Simulation summary

HSE06-D3(BJ)//r2SCAN+rVV10 run on a-SiO₂ slab with 4.1 surface OH per nm², reaction [C5H9O2]* + Hf(NMe2)4 → NMe2* + [C5H9O2]Hf(NMe2)3 (Hf(NMe2)4 = tetrakis(dimethylamido)hafnium) at a full inhibitor layer of pivalic acid (bound by tBuCOOH + OH* → C5H9O2* + H2O; 2.8 per nm²), lateral cell area: 1.45 nm² (remark: not checked against measurements; an unconfirmed saddle; one patch of a glass that a learned potential made; the slab has a lower form) finished: transition-state energy relative to the separated reactants = 1.05 eV, reaction barrier from the adsorbed state = 1.81 eV